First-principles data

r2SCAN meta-GGA gives Zn2Pd2Mg2Sc in C2/m an orbital-resolved DOS at E_F for Sc 3d (eV⁻¹ per Sc atom) of 0.93, an orbital-resolved DOS at E_F for Pd 4d (eV⁻¹ per Pd atom) of 0.18 and an orbital-resolved DOS at E_F for Zn 3d (eV⁻¹ per Zn atom) of 0.005.
HSE06 hybrid DFT gives Na2Rb2P2Se6 in C2/m a computed minimum direct band gap of 3.22 eV and a computed fundamental gap including spin–orbit effects of 2.96 eV.
r2SCAN meta-GGA predicts that HfSr4N4 in P-1 has a Bader volume averaged over Sr sites of 19.3 Å³, a Bader volume averaged over Hf sites of 13.9 Å³ and a Bader volume averaged over N sites of 21.1 Å³.
r²SCAN shifted to the HSE06 gap predicts that In2ZnGeO6 in R3 has a photon energy at which the direct absorption coefficient reaches 1 μm⁻¹ of 3.65 eV, a computed energy difference ΔE (absorption onset minus band gap) of 0.41 eV, a photon energy at which the direct absorption coefficient reaches 10 μm⁻¹ of 4.55 eV, a direct-transition absorption coefficient α(589 nm) of 0.00 per μm and an ideal PCE at 0.5 μm absorber thickness (direct transitions only) of 0.8 %.
r2SCAN meta-GGA gives Y3CBiN in P-3m1 an avg. Im ε_inter for λ from 800 to 2500 nm of 22.
r2SCAN meta-GGA gives La3NiSn3 in C2/m a computed fundamental gap including spin–orbit effects of 0.00 eV.
r2SCAN meta-GGA predicts that Os2MnAl in Fm-3m has a 400–700 nm absorption cross section per volume of a sphere in water in the small-particle limit of 7.8 μm²/μm³ and a 700–1350 nm absorption cross section per volume of a sphere in water in the small-particle limit of 2.9 μm²/μm³.
r2SCAN meta-GGA predicts that Ga2Sc5Ge2 in Cmce has a volume per atom of 20.2 Å^3/atom.
r²SCAN+rVV10 shifted to the HSE06 gap gives SnBi4Te7 in P-3m1 a computed energy difference ΔE (absorption onset minus band gap) of 0.20 eV, a photon energy at which the direct absorption coefficient reaches 10 μm⁻¹ of 1.24 eV, a direct-transition absorption coefficient α(589 nm) of 100 per μm and an ideal PCE at 0.5 μm absorber thickness (direct transitions only) of 23.8 %.
r2SCAN meta-GGA gives BaRh2Sn2 in I4/mmm an elastic modulus c11 of 123 GPa, an elastic modulus c12 of 57.0 GPa, an elastic modulus c13 of 50.7 GPa, an elastic modulus c33 of 68.2 GPa, an elastic modulus c44 of 42.0 GPa and an elastic modulus c66 of 46.7 GPa.
r²SCAN shifted to the HSE06 gap gives Y3Mg2CrS8 in R-3m a computed energy difference ΔE (absorption onset minus band gap) of 0.37 eV, a photon energy at which the direct absorption coefficient reaches 10 μm⁻¹ of 2.91 eV, a direct-transition absorption coefficient α(589 nm) of 0.00 per μm and an ideal PCE at 0.5 μm absorber thickness (direct transitions only) of 8.9 %.
r²SCAN+U gives Sr2ZnNi2P4O16 in P1 a magnetization M of 0.08 μ_B/atom.
r2SCAN meta-GGA gives SnRh2Ca5 in I4/mcm an ε_1 at 633 nm of 0.46 and an imaginary permittivity ε″ at 633 nm of 16.
r2SCAN meta-GGA predicts that Ni9Hf2Ge in P4/mmm has a Bader volume averaged over Hf sites of 11.8 Å³, a Bader volume averaged over Ni sites of 12.0 Å³ and a Bader volume averaged over Ge sites of 12.7 Å³.
r2SCAN meta-GGA predicts that SnAg2YS4 in I-4m2 has a R at λ = 450 nm of 31 %, a R at λ = 550 nm of 24 %, a R at λ = 633 nm of 23 % and a R at λ = 650 nm of 21 %.
r2SCAN meta-GGA predicts that Pt6TiSc5 in Immm has a width of the energy range where the principal components of Re ε differ in sign of 0.00 eV and an avg. Im ε_inter for λ from 800 to 2500 nm of 23.